At the RPBE at r²SCAN's lattice level, a Cd–B defect pair (Cd_Ga–B_Ga) in wurtzite GaN (P63mc) (defect charge -1, C1 point symmetry) shows a shortest B–N bond length at the defect of 1.575 Å.